crystal & space group & method & remark & excess enthalpy over a mechanical mixture of Cm Sn$_{2}$Si$_{4}$C$_{3}$Ge$_{3}$ and Cm Pb$_{2}$Si$_{4}$C$_{3}$Ge$_{3}$ [meV/atom] \\
\hline
SnPbSi4C3Ge3 & Cm & PET-OMat-S (machine-learned potential) & doubtful: the cell and its end members may not have kept one structure & 44.30 \\